First-principles data

formula  system  theory  calculated band gap (at the transition state) [eV]
wurtzite GaN with Sc on 33.3% of the cation sites  (0001) film at +2% biaxial strain, one quasi-random Ga32Sc16N48 cell, uniform polarization reversal through the layered hexagonal structure  HSE06 on r²SCAN+rVV10 geometries  3.04